{"formula": "CoCrGe2", "sg": "P21", "xc": "DFT (PBEsol)", "magnetic moment [μB/atom]": 0.21}